- Mg3Lu in Fm-3m: HSE06 N(E) within ~0.2 eV of EF 0.396 states/eV per atom, average Fermi velocity 8.662 10⁵ m/s